monoclinic (P21/c) ZrO2 with Gd on 6.25% of the cation sites and compensating vacancies on 1.56% of the O sites (clamped to the polar phase's (001) plane at +2% biaxial strain, in its own lowest orientation, one quasi-random Zr30Gd2O63 cell) was studied in r²SCAN (remark: not checked against measurements), where its pseudocubic lattice parameter, shortest axis equals 5.199 Å, its intermediate pseudocubic lattice parameter equals 5.201 Å and its longest pseudocubic lattice parameter equals 5.398 Å.

gaseous ScH(NHMe)2 (name: hydridobis(methylamido)scandium) was studied in ωB97M-V without VV10//ωB97X-D3(BJ) (remark: not checked against measurements), where its mean static electronic polarizability volume α′ equals 12.8 Å^3.

Within transition-state theory on r2SCAN+rVV10, H2 adsorbed on a full inhibitor layer of pivalic acid (bound by tBuCOOH + OH* → C5H9O2* + H2O; 2.8 per nm²) on a-SiO2 with an OH site density of 4.1 sites/nm² (in-plane cell area 1.45 nm²) (remark: this method missed its lab check on layers' densities and losses; one patch of a glass that a learned potential made; the slab has a lower form) is found to have an activation energy of non-dissociative desorption at 250 °C (Arrhenius) of 0.01 eV, a lg(A/s⁻¹) for desorption of the undissociated molecule, T = 250 °C of 12.7, a decadic logarithm of the molecular desorption rate constant in s⁻¹ at 150 °C of 12.5, a decadic logarithm of the molecular desorption rate constant in s⁻¹ at 250 °C of 12.5, a decadic logarithm of the molecular desorption rate constant in s⁻¹ at 350 °C of 12.5 and a decadic logarithm of the molecular desorption rate constant in s⁻¹ at 450 °C of 12.5.

Within ωB97M-V//r2SCAN+rVV10, the ligand transfer O* + COCl2 → O-COCl* + Cl*, which hands Cl to a top Hf atom (originally bonded to 5 O) on uncovered amorphous HfO2 surface (1.19 nm² slab cell) (remark: not checked against measurements; one patch of a glass that a learned potential made) is found to have an activation barrier relative to the adsorbed state of 0.54 eV, a transition-state energy vs. reactants at infinite separation of -0.61 eV and a reverse barrier of 2.77 eV.

Within ωB97X-D3(BJ), gaseous GeF(NH2) (name: amidofluorogermanium) is found to have a vibrational zero-point energy of 0.751 eV, a minimum harmonic frequency ω_min of 252 cm-1 and a highest harmonic vibrational frequency of 3706 cm-1.

gaseous Ga(NEtMe)3 (name: tris(ethylmethylamido)gallium) was studied in PBE0-D3(BJ)//ωB97X-D3(BJ) (remark: not checked against measurements), where its adiabatic ionisation potential (AIP) equals 6.97 eV, its adiabatic electron affinity equals 0.15 eV and its VDE (anion) equals 1.15 eV.

Rh on Ga's site in InGaZnO4 (space group P2/m) (with its cations ordered, net spin 0 μB at charge +2 and 1 μB at charge +1) was studied in HSE (remark: such values missed their lab check), where its full width at half maximum of the emission band at 0 K for electron capture at charge +2 equals 0.54 eV.

Within r2SCAN+rVV10, EtSH adsorbed on amorphous Al2O3 with 7.2 OH per nm² (molecular adsorption, coverage 0.90 nm⁻²) (remark: one small patch, and a learned potential made the glass; the surface is metastable, as it has a lower form) is found to have a Q_Bader(adsorbate), net of 0.02 e and an E_vac(after adsorption) − E_vac(before adsorption) of -0.57 eV.

W(CH3)2(a) → W(CH3)(a) + CH3(a) on the tungsten (110) surface was studied in rev-vdW-DF2 (remark: this method missed its lab check), where its activation barrier relative to the adsorbed reactant equals 0.70 eV.

the gas-phase reaction W(O)HCl3 → WOCl2 + HCl was studied in PBE0-D3(BJ) (remark: not checked against measurements; the products need a change of spin), where its ΔH^‡(298 K), single step equals 185.4 kJ/mol and its Δ‡S (one step, 298 K, 1 bar) equals 27 J/(mol K).

Within PBEsol ΔSCF on r2SCAN+rVV10 geometries, a surface Ir atom (bonded to 9 Ir, and to C of the adsorbate; 1.1 Å below the adsorbate-free surface's top heavy atom) beside reacted CF2 (split into CF (on Ir and O) and F (on Ir)) on (2×2) phase of fcc-site O on Ir(111) at 1/4 ML coverage (surface coverage 0.98 nm⁻²) (remark: its lab check passed, but had no case like this; other products may be lower) is found to have an Ir 4f7/2 BE (vs. E_F, one-point calibration to experiment) of 60.75 eV and an Ir 4f7/2 binding energy shift relative to the substrate peak of -0.06 eV.

Within LAK + Boltzmann transport with a constant mean free path, Chevrel-phase TlMo6S8 (r2SCAN-relaxed structure) (remark: the same calculation in r2SCAN missed its lab check) is found to have an initial slope dρ_H/dB of the ordinary Hall resistivity for B ∥ a at 295 K (negative if electron-like) of -8.57 ×10⁻¹⁰ m³/C, a R_H (ordinary, B → 0, B ∥ c, T = 295 K, negative if electron-like) of -4.59 ×10⁻¹⁰ m³/C and an ordinary R_H at 295 K (low-field limit, directional average, negative if electron-like) of -7.24 ×10⁻¹⁰ m³/C.